Simulation summary

Task: estimate the r2SCAN+rVV10 with HSE06 band edges result for F-43m ZnSe (110) with a P63/mcm Hf5Si3 (10-10) overlayer (remark: this method failed a lab check: a barrier's change between two metals on one substrate).
Answer: φ_Bn 0.45 eV and φ_Bp 1.89 eV

Q: What does HSE06 give for a film of F-43m BeTe (100) on F-43m GaAs (100), fit 2?
A: The VBO (BeTe relative to GaAs) is 0.14 eV.

Task: estimate the r2SCAN+rVV10 with dielectric-dependent hybrid r2SCAN band edges result for a film of P-4m2 InGaSb2 (100) [zincblende (110)] on P-4m2 HgCdTe2 (112) [zincblende (110)], fit 4 (remark: not checked against measurements).
Answer: VBO (InGaSb2 relative to HgCdTe2) 0.48 eV and CBO (InGaSb2 relative to HgCdTe2) 0.03 eV

Q: What does r2SCAN with HSE06 band edges give for ScH2 on diamond (100) (remark: this method failed its lab check)?
A: The φ_Bn is 3.97 eV and the φ_Bp is 1.32 eV.

Q: What does HSE06+SOC give for InAs/In0.375Al0.4375Ga0.1875Sb on InAs(001)?
A: The CBO (In0.375Al0.4375Ga0.1875Sb relative to InAs) is 1.264 eV, the VBO (InAs relative to In0.375Al0.4375Ga0.1875Sb) is -0.584 eV, the calculated energy gap of InAs is 0.300 eV and the calculated energy gap of In0.375Al0.4375Ga0.1875Sb is 0.980 eV.

Task: estimate the r2SCAN+rVV10 result for P63/mcm Nb5N6 (10-10) on top of Pna21 MgSiN2 (010) (remark: this method failed a lab check: work of separation).
Answer: ideal work of separation 3.09 J m-2

Q: What does r2SCAN+rVV10 with HSE06 band edges give for Fd-3m Si(110) on Pn-3m SiC2N4(110)?
A: The VBO (Si relative to SiC2N4) is 2.30 eV and the CBO (Si relative to SiC2N4) is -2.15 eV.

Q: What does a dielectric-dependent hybrid+SOC give for PbHf0.75Ti0.25O3/Ba0.5Ca0.5Hf0.25Sn0.75O3 on PbHf0.75Ti0.25O3(001) (remark: this method failed a lab check: barrier for electrons)?
A: The CBO (Ba0.5Ca0.5Hf0.25Sn0.75O3 relative to PbHf0.75Ti0.25O3) is 0.149 eV.

Q: What does r2SCAN+rVV10 give for I23 Bi12SiO20 (110) on top of Pmc21 ScAlN2 (110) [wurtzite (10-10)]?
A: The ideal work of separation is 2.06 J m-2, the minimum distance across the interface d_min is 1.82 Å and the interface dipole is 0.30 eV.

Task: estimate the r2SCAN+rVV10 with HSE06 band edges result for Ru(0001) on LaOCl(001) (matlockite structure).
Answer: φ_Bn 1.83 eV

Task: estimate the r2SCAN+rVV10 with HSE06 band edges result for a film of I4/mmm Ca4Sb2O (001) on C2/c Y2MoO6 (100).
Answer: VBO (Ca4Sb2O relative to Y2MoO6) 2.57 eV and CBO (Ca4Sb2O relative to Y2MoO6) 0.61 eV

Task: estimate the r2SCAN+rVV10 result for the Au (001)–MoN-terminated δ-MoN-type MoN (11−20) interface.
Answer: ideal work of separation 2.50 J m-2, W_ad (capped at 2γ_metal) 2.50 J m-2 and interfacial separation 2.25 Å

Task: estimate the r2SCAN+rVV10 with HSE06 band edges result for the Ag (111)–Ca-terminated orthorhombic perovskite-type CaTiO3 (010) interface.
Answer: φ_Bn 1.47 eV

Task: estimate the r2SCAN with HSE06 band edges result for ScRe2 on Si (110) (remark: this method failed its lab check).
Answer: φ_Bn 0.31 eV and φ_Bp 0.81 eV

Q: What does r2SCAN+rVV10 give for Fm-3m Ir2P(111) on Pnma Pt3Ge2(100)?
A: The ideal work of separation is 3.37 J m-2, the minimum distance across the interface d_min is 2.58 Å and the ΔΦ (Ir2P relative to Pt3Ge2) is -0.07 eV.

Q: What does r2SCAN+rVV10 give for I-42d CuInSe2(110) on I-42d CuAlTe2(110), fit 3 (remark: this method missed its lab check)?
A: The VBO (CuInSe2 relative to CuAlTe2) is -0.05 eV and the CBO (CuInSe2 relative to CuAlTe2) is -1.60 eV.